Simulation summary

one Ne atom on free-standing monolayer 1H-MoS2 with two S vacancies, one in each face and as close as they can be by rev-vdW-DF2 on r²SCAN+rVV10 geometries (remark: r2SCAN+rVV10 missed its lab check on the few such cases measured; bonds of the sheet break open; assumes that the spin changes freely; partly strain, at r2SCAN+rVV10's lattice constant) -> penetration barrier relative to the physisorption minimum 6.73 eV
one NH3 molecule on freestanding h-BN monolayer with a 13-atom hole formed by removing the three rings about one B, its 9 dangling-bond rim atoms each capped by one H by HSE06-D3(BJ) on r²SCAN+rVV10 geometries (remark: r2SCAN+rVV10 missed its lab check on the few such cases measured; partly strain, at r2SCAN+rVV10's lattice constant) -> penetration barrier relative to the physisorption minimum 0.056 eV